First-principles data

α-quartz GeO2 in P3121, Al on Ge's site next to N on O's site, charge +1, spin 1/2, about C1 symmetry, nucleus: Ge with 3 O at 1.72 to 1.77 Å and 1 N at 1.92 Å, 1.92 Å from the atom with the most spin by HSE06 → germanium-73 quadrupole coupling constant (QCC) 29.7 MHz, ηQ 0.19, Voronoi spin population of the atom 0.005 electrons, spin-up minus spin-down s occupation in the atom's PAW sphere -0.003 electrons, p contribution to the site's PAW-sphere spin magnetisation -0.006 electrons, d-orbital spin population in the atom's PAW sphere 0.006 electrons